According to DFT-r2SCAN, KBrF2 (space group R-3m) has an electron mass (in the ab plane) of 1.8 m_e and an electron mass (along c) of 0.69 m_e. At the DFT-r2SCAN level, Ag2InF5 (space group Cmcm) shows an electron mass (along b) of 0.48 m_e, an electron mass (along a) of 0.50 m_e and an electron mass (along c) of 0.63 m_e.